DFT results

* w-AlN, pair made of beryllium incorporated on the aluminum sublattice and an aluminum vacancy (Be_Al–V_Al), charge -1, spin 3/2, about Cs symmetry, nucleus: N with 1 Be at 1.76 Å and 2 Al at 1.87 Å, with the most spin: HSE06 (remark: a state with opposed spins is lower; the ground state is unsure) ¹⁴N isotropic hyperfine coupling constant 8.39 MHz, ¹⁴N anisotropic hyperfine constant b (A∥ = a + 2b) 12.0 MHz, ¹⁴N quadrupole coupling constant e²qQ/h 5.28 MHz, EFG asymmetry (Vxx − Vyy)/Vzz 0.03, site spin magnetisation (Voronoi-cell integration) 0.789 electrons, atomic s spin population ρs (PAW sphere) 0.019 electrons
* β-Si3N4, silver incorporated on the silicon sublattice (Ag_Si), charge +1, spin 2, about Cs symmetry, nucleus: N with 2 Si at 1.69 to 1.71 Å and 1 Ag at 2.02 Å, 3.35 Å from the atom with the most spin, mean of 2 alike: HSE06 (remark: the ground state is unsure) ¹⁴N isotropic hyperfine coupling constant 6.26 MHz, ¹⁴N anisotropic hyperfine constant b (A∥ = a + 2b) 5.62 MHz, ¹⁴N quadrupole coupling constant e²qQ/h 3.08 MHz, EFG asymmetry (Vxx − Vyy)/Vzz 0.46, site spin magnetisation (Voronoi-cell integration) 0.567 electrons, atomic s spin population ρs (PAW sphere) 0.016 electrons